Simulation summary

Compound; Symmetry; System; Theory; Remark; Result
RuCp2 adsorbed on bare α-Al2O3(1-102); -; coverage 0.82 per nm², intact; r2SCAN+rVV10; not checked against measurements; adsorption energy, negative when adsorption is favourable -0.80 eV
amorphous In-Ga-Zn oxide (In:Ga:Zn = 3:2:1); -; "O atom (bonded to 1 In, 1 Ga and 2 Zn; to 1 Ga and 2 Zn without the defect; 3.76 Å from the defect) at an O vacancy holding one H (charge -1; as H on metal; the missing O was bonded to 1 In, 1 Ga and 2 Zn; nearest metals Ga at 1.8 Å, Zn at 1.8 Å, In at 2.4 Å, Zn at 2.4 Å and Ga at 2.6 Å)"; LAK on r2SCAN geometries; "such values missed their lab check; a learned potential made the glass; it may ionize in a larger cell; metals trap two of the electrons, and in HSE06 such forms are almost never as stable as charge +1"; ¹⁷O C_Q 3.82 MHz
HF2⁻ attack on the Ge-Ge bond of Ge(OH)-Ge in water, at a corner site of a ten-atom Ge cluster capped with H that models a Ge(111) surface; -; 3 further explicit waters, etchant at 1 mol/L, associative path; LC-ωPBE-D3(BJ)/SMD//B3LYP-D4; this method missed its lab check; "Gibbs free energy of association of the separated reactants into the reactant complex at 25 °C 20.2 kJ/mol; ΔG‡(TS1) vs. separated reactants (Ge–F formation + H transfer, 25 °C) 107.4 kJ/mol; Gibbs free energy of the first intermediate (adduct) relative to the separated reactants at 25 °C 106.4 kJ/mol; Gibbs energy of the 2nd intermediate with respect to the infinitely separated reactants at 25 °C (bond ruptured, new group attached to the centre) 136.1 kJ/mol; INT3 free energy at 25 °C referenced to infinitely separated reactants (after bond scission, with a new group on the reaction center) 158.2 kJ/mol; free energy of the product complex with respect to the isolated reactants at 25 °C 29.9 kJ/mol"
aqueous conversion of [Pt(C2H6NO)(H2O)2]⁺ (square planar, singlet, ligand bound by 1 alcohol O and 1 amine N) to [Pt(C2H7NO)(OH)(H2O)]⁺ (square planar, singlet, ligand bound by 1 alcohol OH and 1 amine N, protonated at coordinated alcohol O); -; "balanced by liquid water; ligand, in any protonation state: ethanolamine"; PBE0-D3(BJ)/SMD//B3LYP-D4 with no outer waters; not checked against measurements; ΔG°(25 °C) 3.9 kJ/mol
Mo atom migration along the coincidence-matched Rh(111)/TiN(111) heterointerface with N-terminated TiN; -; matched at 16:13 surface cells, rotated by 13.9°, TiN strained by -0.4% and -0.4%; RPBE; "the same calculation in r2SCAN missed its lab check; an idealized interface"; E_seg relative to the most stable bulk Rh site (negative = bound) -0.47 eV
amorphous SiO2 surface with 1.4 free OH/nm²; -; "etch step (*O)SiF3 + H2O(g) → *OH + SiF3(OH)(g) (H2O breaking the last Si-O back bond; once the site has reacted with 2 HF), at the Si that starts bonded to F at 1.56, F at 1.57, F at 1.58 and O at 1.59 Å, whose 1.59 Å bond breaks, 1.45 nm² cell"; r2SCAN+rVV10; "one patch of a glass that a learned potential made; one site of one small amorphous model; the surface is metastable, as it has a lower form"; "HOMO level of the slab before the etch step (E_vac = 0) -8.31 eV; vacuum-referenced lowest unoccupied eigenvalue of the slab prior to the step -2.38 eV; transition-state shift in the cell's outward dipole moment, referenced to the surface before the step -0.05 e Å"
ScAl; Pm-3m, #221; freestanding 1-nm-diameter nanowire oriented along the [111] direction, 24 atoms per repeat, as Al12Sc12; r2SCAN; "partly reconstructed from the ideal cut; magnetic here, unlike the bulk, perhaps spuriously"; "mean relative bond-length change Δd/d0 on relaxing the ideal bulk-truncated structure 0.7 %; greatest width of the nanowire between atomic centres 8.7 Å"
adsorbate-free Ta(110); -; "surface Ta atom (bonded to 10 Ta, and to F and S of the adsorbate; level with the adsorbate-free surface's top heavy atom; one of 2 alike) beside reacted SF6 (split into FS (on Ta) and 5 × F (on Ta)), coverage 0.81 per nm²"; r2SCAN ΔSCF on r2SCAN+rVV10 geometries; "its lab check passed, but had no case like this; other products may be lower"; "Ta 4f7/2 core-level binding energy (CLBE, Fermi-level reference, aligned to one measured peak) 22.26 eV; binding energy offset of the tantalum 4f7/2 photoemission peak from the substrate's own peak 0.70 eV; Ta 4f7/2 initial-state shift vs. the substrate line 0.73 eV; Ta 4f7/2 final-state shift vs. the substrate line -0.03 eV"
amorphous In-Zn-O with In:Zn = 2:1; -; "In atom (neighbours O at 2.01, 2.12, 2.34, 2.46 and 2.57 Å; H at 1.73 Å; nearest metal Zn at 3.09 Å; 1.73 Å from the defect) at interstitial H (charge -1; as H on metal; nearest metals In at 1.7 Å, Zn at 1.8 Å, In at 2.1 Å, In at 3.3 Å and In at 3.4 Å)"; LAK ΔSCF on r2SCAN geometries; "not checked against measurements; a learned potential made the glass; usually not the lowest form at this charge; without the cell's charged background, about 0.2 eV higher per unit of positive charge"; In 3d core-level binding energy shift relative to the In average in the defect-free film -0.11 eV
unpassivated InP(110) surface; -; "etch step (*P)2(*PH)InCl → the surface without it + InCl(g) (InCl leaving; once the site has reacted with 1 HCl), 1.47 nm² cell"; RPBE//r2SCAN+rVV10; not checked against measurements; energy of reaction with the products at infinite separation 1.56 eV
ordered AlSb0.5As0.5; P-4m2, #115; Si interstitial defect, an ordered alloy; r2SCAN+rVV10; -; "silicon Bader net charge at a total defect charge of +2 0.11 e; silicon Bader net charge at a total defect charge of 0 -0.69 e"
TS1 for Al-P hydrolysis of AlCl2(H2O)-PH2 (AlP cluster model) in water; -; "3 further explicit waters, in pure water, hydrolysis; at this point: H transfer"; ωB97M-V/SMD//B3LYP-D4; -; "Wiberg bond index (WBI) for the Al-P bond to the departing group 0.71; IAO net charge q(Al) of the central atom 1.05 e; leaving-phosphorus IAO charge -0.06 e"
SiH3(NMe2) adsorbed on Ge(110), with one H on each top Ge atom; -; coverage 0.74 per nm², intact; r2SCAN+rVV10; -; "deformation energy of the substrate 0.00 eV; energy cost of distorting the adsorbate from its free geometry to its adsorbed geometry 0.01 eV; E_int between the deformed adsorbate and surface -0.36 eV; E_ads,nl (nonlocal dispersion part of the adsorption energy) -0.24 eV"
OH-terminated monoclinic HfO2(001) (7.6 bridging OH nm⁻²); -; "loss peak (mostly the O-H stretch of weakly hydrogen-bonded OH bonded to two Hf) in the infrared difference spectrum (after less before, reacting groups only, field normal to the surface, 20 cm-1 line width) of the step O-H* + (O)2HfCl2* → (O)3HfCl* + HCl (earlier: HfCl4 binds at O-H and loses Cl as HCl, then the grafted group loses Cl as HCl to another O-H; one surface proton had also moved), 1.1 nm² cell"; r2SCAN+rVV10; "such values missed their lab check in r2SCAN+rVV10; the product may have lower forms"; harmonic frequency 3789 cm^-1
one Sr atom on free-standing monolayer 1T-PtSe2 with two Se vacancies, one in each face and as close as they can be; -; at the transition state for passing through; r2SCAN+rVV10; -; "distance from the sheet's mid-plane 1.29 Å; electrons lost by Sr according to Bader charge analysis 1.51 e; Hirshfeld atomic spin moment, Sr 0.01 μB; total magnetic moment 0.0 μB; minimum Sr–Pt distance 2.84 Å; sheet distortion energy (E_dist) 2.61 eV"
amorphous TiSi2O6; -; one Cl2 molecule, at one cell's bottleneck, in a ring of 4 Ti, 5 Si and 9 O atoms, centred 1.96 Å from the nearest atom of the undisturbed glass, closest contact Cl to O 2.65 Å, at the transition state; r2SCAN+rVV10; "a learned potential made the glass; for the intact gas, which may also react with the glass"; "overall charge on the molecule by Bader partitioning -0.02 e; intramolecular bond distance 1.973 Å; largest single-atom displacement of the glass network 0.71 Å; strain energy stored in the glass 0.93 eV"
amorphous Al2O3 sandwiched between TiN(001) electrodes; -; "O atom (bonded to 3 Al at 1.73 to 1.82 Å; 2.6 Å from the defect's centre; 3.7 Å into the amorphous Al2O3 from the electrode's outer plane) at N on O's site (2.1 Å into the amorphous Al2O3 from the electrode's outer plane) in a stack"; r2SCAN ΔSCF; "atoms' shifts narrowly missed their lab check; one small model of the interface; the stack has a lower, rebuilt form"; O 1s CLS vs. the same atom with the defect absent -0.44 eV
Mo3Al; Pm-3n, #223; freestanding 0.81-nm-diameter nanowire oriented along the [110] direction, 24 atoms per repeat, as Al6Mo18; RPBE on rescaled r2SCAN geometries; not checked against measurements; "energy ΔE above the bulk crystalline phase (T = 0 K) 1.253 eV per atom; surface excess energy based on nominal area at 0 K 2.65 J m-2"
Ge vacancy near the SiO2/Ge(001) interface; -; 3.4 Å into the Ge from interface 1, at a site bonded to 4 Ge; HSE06; "one site in one model; not converged with the cell's size; this method missed its lab check"; "defect level for the vertical transition from charge -1 to -2, measured from the germanium valence band edge 0.40 eV; E_rel (q: -1 → -2, after the vertical transition) 0.22 eV; defect level for the vertical transition from charge -2 to -1, measured from the germanium valence band edge 0.04 eV; E_rel (q: -2 → -1, after the vertical transition) 0.14 eV; offset ΔQ of the potential energy minima in the configuration coordinate diagram, -1/-2 5.8 amu^½ Å"
amorphous In-Zn-O with In:Zn = 1:1; -; "Zn atom (with a share of the trapped electrons; neighbours O at 1.93, 2.03 and 2.15 Å; nearest metal In at 2.60 Å; 1.76 Å from the defect) at an O vacancy (charge 0; the missing O was bonded to 1 In and 2 Zn; nearest metals In at 1.2 Å, Zn at 1.8 Å, Zn at 1.8 Å, In at 3.4 Å and Zn at 3.5 Å)"; r2SCAN ΔSCF; "not checked against measurements; a learned potential made the glass"; Zn 2p core-level binding energy shift relative to the Zn average in the defect-free film 0.29 eV
gas-phase oxidative-addition pathway from RhH(CO)3 + PH3 to RhH2(PH2)(CO)3; -; -; r2SCAN-D4//ωB97X-D3(BJ); the same calculation in ωB97M-V missed its lab check on transition metals' reaction enthalpies; enthalpy change from reactants to products at 298 K -30.0 kJ/mol
amorphous In2O3; -; "In atom (neighbours O at 2.08, 2.10, 2.14 and 2.30 Å; H at 1.88 Å; nearest metal In at 3.29 Å; 1.88 Å from the defect) at an O vacancy holding two H (charge +2; as one H on metal and a hydroxyl; the missing O was bonded to 3 In; nearest metals In at 2.2 Å, In at 2.3 Å, In at 2.4 Å, In at 3.2 Å and In at 3.2 Å)"; HSE06 on r2SCAN geometries; "such values missed their lab check, which had only other elements; a learned potential made the glass"; "C_Q (e²qQ/h) of ¹¹⁵In 380 MHz; EFG asymmetry parameter η 0.26"
Hf0.75Zr0.25O2, polar orthorhombic Pca21 structure, O sublattice 6.25% vacant with no charge compensation; -; stress-free, one quasi-random Hf24Zr8O60 cell, uniform polarization reversal with oxygen crossing the cation planes, through Pbcm; r2SCAN+rVV10; not checked against measurements; "ferroelectric switching barrier 120.4 meV per formula unit; energy difference between the reversed and initial states at fixed dopant positions 8.8 meV per formula unit; Ps = ΔP/2 along the c axis 64.8 μC cm⁻²"
the gas-phase ion-pair formation e⁻ + ZrCl3(dmae) → ZrCl3⁻ + dmae⁺ (rearranged) + e⁻; -; dmae: 2-dimethylaminoethoxo; ωB97M-V//ωB97X-D3(BJ); "not checked against measurements; a ground state's spin is unsure"; 0 K thermochemical threshold energy 8.87 eV